DFT results

## Sr₂InBiN (strontium indium bismuth nitride) (space group No. 123)
r2SCAN+rVV10 results
nearest neighbours (In–N): 2.32 Å
nearest neighbours (Sr–N): 2.64 Å
nearest neighbours (Sr–Bi): 3.51 Å

## intermetallic Y₃ZnGa₁₂ (space group No. 123)
DFT-r2SCAN results
interband ε2 (0.5 eV): 87
interband ε2 (0.75 eV): 75
interband ε2 (1 eV): 84
interband ε2 (1.25 eV): 72
interband ε2 (1.5 eV): 53
interband ε2 (2 eV): 34

## Tl₂BiPuS₄ (thallium bismuth plutonium sulfide) (space group No. 10)
r2SCAN+rVV10 results
largest spin moment within a sphere: 4.72 μB

## tantalum trisulphide (space group No. 11)
r2SCAN+SOC results
valence spin splitting: 0.00 meV
valence spin splitting coefficient α: 0.00 eV Å
conduction spin splitting: 0.00 meV
conduction spin splitting coefficient α: 0.00 eV Å

## GdFePoO₆ (space group No. 163)
r2SCAN+U shifted to the HSE06 gap results
refractive index at long wavelengths: 2.11
electronic permittivity: 4.46
refractive index at 589 nm: 2.20
birefringence at long wavelengths: 0.107
birefringence at 589 nm: 0.123
onset of direct absorption at 1 per μm: 3.11 eV

## CaLa₂Ta₂N₆ (calcium lanthanum tantalum nitride) (space group No. 139)
DFT-r2SCAN results
hole mass (in the ab plane): 0.55 m_e

## Ba₉Bi₃N₂ (barium bismuth nitride) (space group No. 164)
r2SCAN+rVV10 results
bulk modulus: 29 GPa

## RbPdPaS3 (space group Cmcm)
r2SCAN+rVV10 results
mean Bader basin volume (Rb): 26.2 Å³
mean Bader basin volume (Pd): 19.1 Å³
mean Bader basin volume (Pa): 18.7 Å³
mean Bader basin volume (S): 27.2 Å³